Computed values

| Compound | System | Theory | Remark | Minimum segregation energy over all sites, relative to the most stable bulk Rh site (negative if bound) [eV] |
|---|---|---|---|---|
| F-doped Σ5 (210)[001] symmetric tilt grain boundary in fcc Rh | 1.24 at/nm² of solute | r2SCAN | this method missed its lab check | -1.38 |